Simulation summary

Task: estimate the PW91 result for WO3 (space group P4/nmm) (-1% biaxial strain in the (100) plane).
Answer: calculated smallest direct gap 0.379 eV
Experimentally, unstrained WO3 (P21/c) has a smallest direct gap of 3.5 eV (direct optical gap, photoelectrochemical).

Task: estimate the MACE-MPA-0 (machine-learned potential) result for Ni3Cu3Sn2 (space group Amm2) (+3.6% biaxial strain in the (001) plane, other dimensions held).
Answer: energy relative to the unstrained cell 28.04 meV/atom and mean in-plane stress, positive in tension 8.237 GPa

Q: What does GGA-PBE give for TaSbO$_5$ (space group #107) (under 10 GPa pressure)?
A: The calculated smallest direct gap is 2.103 eV.

Q: What does GGA-PBEsol give for intermetallic CuIn (space group #166)?
A: The density of states within about 0.2 eV of the Fermi level is 0.355 states/eV per atom and the mean Fermi velocity is 12.05 10⁵ m/s.